Simulation summary

Within HSE06+D3, a freestanding sheet of SeTe2 (bilayer, 180° twist, Te on top of Te) is found to have a computed minimum direct energy gap of 0.991 eV and an interlayer binding energy Eb of the two sheets of 0.227 J/m2.